DFT results

According to r2SCAN with HSE06 band edges, LaRh2 on AlGaN2(000-1) (remark: this method failed its lab check) has an electron barrier height of 1.74 eV and a hole barrier height of 2.45 eV. At the r2SCAN+rVV10 with HSE06 band edges level, a film of InSe (0001) (P-6m2) on tetragonal Ga2Te5 (100) shows a VBO (InSe relative to Ga2Te5) of 0.29 eV and a CBO (InSe relative to Ga2Te5) of -0.10 eV. According to r²SCAN, Ru on a CdTe (001) substrate has an interface energy per unit area of 1.83 J/m^2. According to r²SCAN, an a-P0.9Ta0.1O2.5/GaN stack (remark: a learned potential made the glass) has a density of the dielectric of 2.256 g/cc and an insulator ε_∞ of 2.080. At the r2SCAN+rVV10 level, Fm-3m Ni(111) on P-3m1 HfS2(0001) (remark: this method failed a lab check: work of separation) shows a work of separation W_sep of 1.24 J/m^2. At the r2SCAN+rVV10 level, a rhombohedral Zr3O (0001)/D0a Cu3Al (001) junction shows a work of separation W_sep of 3.65 J/m^2, a shortest interatomic distance across the interface of 2.52 Å and a contact potential difference Φ(Zr3O) − Φ(Cu3Al) of -0.50 eV. At the r2SCAN+rVV10 with HSE06 band edges level, a film of cubic GaAs (110) on cation-ordered rock-salt Li3NbO4 (110) shows a VBO (GaAs relative to Li3NbO4) of 3.25 eV and a CBO (GaAs relative to Li3NbO4) of -0.93 eV. At the r²SCAN level, largely disordered La deposited on a-HfO2 (remark: a learned potential made the glass; this method failed its lab check) shows a metal gate effective work function of 3.403 eV. At the r²SCAN level, Bi3Zr deposited on a-ZrO2 (remark: a learned potential made the glass) shows a work function of the separated electrode of 3.666 eV and a rigid work of separation of 1.092 J/m^2. At the r2SCAN+rVV10 level, B-ended aluminium diboride-type YB2 (0001) with a NiAl (110) overlayer shows a work of separation W_sep of 4.40 J/m^2, a work of adhesion (lesser of the work of separation and twice the metal surface energy) of 4.00 J/m^2, a wetting angle θ of 0 ° and an interfacial distance of 1.78 Å. At the HSE06 with r2SCAN's spin-orbit shift level, 1L-PtSe2/1L-WTeS shows a theoretical band gap of WTeS of 1.649 eV and a theoretical band gap of PtSe2 of 1.741 eV. At the r2SCAN+rVV10 with HSE06 band edges level, a monoclinic Ni3Sn4 (001)/cubic Si (100) stack (remark: this method failed a lab check: a barrier's change between two metals on one substrate) shows an electron barrier height of 0.75 eV and a hole barrier height of 0.37 eV. At the r2SCAN+rVV10 with HSE06 band edges level, a film of B1 MgO (100) on stannite-type Cu2CdSnTe4 (001) shows a VBO (MgO relative to Cu2CdSnTe4) of -2.16 eV and a CBO (MgO relative to Cu2CdSnTe4) of 4.02 eV. At the r²SCAN level, largely disordered Pt3Zr on amorphous ZrO2 with 7 O/nm² between them (remark: a learned potential made the glass; this method failed its lab check) shows a metal gate effective work function of 5.111 eV. At the r²SCAN level, crystalline HfAlN2 deposited on a-ZrO2, with 7 interfacial O atoms per nm² (remark: a learned potential made the glass) shows a work function of the separated electrode of 5.962 eV. According to r2SCAN+rVV10, a fcc Co (100)/orthorhombic CaTiO3 (010) junction has a shortest interatomic distance across the interface of 1.95 Å and an interface dipole barrier of 0.23 eV.